Compound; System; Functional; Remark; Result
Si3N4 with an amorphous structure; reaction Si-N + H2S → Si-SH + H-N of one molecule with one Si-N bond, at one 1.65 Å bond picked for a low transition state and for a low product, with the attacked Si bonded to 4 N, and the leaving N to 3 Si at angles of 118° and 132° to the bond, in the product; r2SCAN+rVV10; "a learned potential made the glass; the molecule splits at another bond first; the attacked bond doesn't fully break"; "Si–N distance (attacked atom to leaving atom) 1.77 Å; d(Si–S) between the attacked atom and the S from the molecule 2.14 Å; distance of the transferred hydrogen atom from the molecule's sulfur atom 2.41 Å; distance between the leaving-group nitrogen and the transferring hydrogen 1.02 Å"
hydrogenated amorphous SiCN with 39 atomic percent hydrogen (simulated as Si36N22C28H54); reaction Si-N + H2 → Si-H + H-N of one molecule with one Si-N bond, at one 1.78 Å bond picked as typical, with the attacked Si bonded to 3 N and 1 C, and the leaving N to 3 Si at angles of 120° and 125° to the bond, in the product; r2SCAN+rVV10; the glass is a bond-switching model; "Si–N distance (attacked atom to leaving atom) 2.94 Å; distance from the molecule-derived attacking H to the attacked Si site 1.45 Å; attacking hydrogen–transferred hydrogen separation 1.78 Å; distance between the leaving-group nitrogen and the transferring hydrogen 1.02 Å"